formula	theory	remark	result
SiYON glass (36.2 at.% Si, 4 at.% Y, 22.1 at.% O and 37.6 at.% N)	r2SCAN+rVV10	a learned potential made the glass	density 3.036 g/cm3; elastic modulus 158.890 GPa; mean coordination of the cations 4.184; avg. bond length 1.798 Å; energy of formation -1.772 eV per atom
Te-As-Sn glass (14 at.% As and 11 at.% Sn, balance Te)	r2SCAN+rVV10	a learned potential made the glass	density 5.722 g/cm3; elastic modulus 20.380 GPa; mean number of nearest neighbours 2.637; avg. bond length 2.838 Å; energy of formation 0.056 eV per atom
amorphous Ag24Si17Ge7Te52	r2SCAN+rVV10	a learned potential made the glass	density 5.967 g/cm3; elastic modulus 33.884 GPa; mean number of nearest neighbours 3.930; avg. bond length 2.740 Å; energy of formation 0.031 eV per atom
Te-Ge-Se glass (40 at.% Ge and 15 at.% Se, balance Te)	r2SCAN+rVV10	a learned potential made the glass	density 5.23 g/cm3
zinc gallium zirconium oxide glass (Ga/(Zn+Ga+Zr) = 0.29, Zr/(Zn+Ga+Zr) = 0.15)	r2SCAN+rVV10	a learned potential made the glass	density 5.45 g/cm3
glassy Fe-B-Co (33 at.% B and 14 at.% Co, balance Fe)	r²SCAN	a learned potential made the glass	density 7.26 g/cm3
amorphous Si69Mg31 oxynitride with 50% N	r2SCAN+rVV10	a learned potential made the glass	density 2.84 g/cm3
glassy Fe-B-Co-Zr (6 at.% B, 6 at.% Co and 6 at.% Zr, balance Fe)	r²SCAN	a learned potential made the glass	density 7.52 g/cm3
hafnium lanthanum silicon oxide glass (La/(Hf+La+Si) = 0.37, Si/(Hf+La+Si) = 0.07)	r2SCAN+rVV10	a learned potential made the glass	density 7.66 g/cm3
glassy Fe-Ta-Co (20 at.% Ta and 13 at.% Co, balance Fe)	r²SCAN	a learned potential made the glass; some cells are partly ordered	density 10.4 g/cm3
amorphous Si69Al18Sc13 oxynitride with 34% N	a learned potential	-	density 2.815 g/cm3; number of atoms per unit volume 80.546 atoms/nm³; average cation CN 4.240
amorphous Mg64Si36 oxynitride with 17% N	a learned potential	-	density 2.827 g/cm3; number of atoms per unit volume 84.689 atoms/nm³; average cation CN 4.533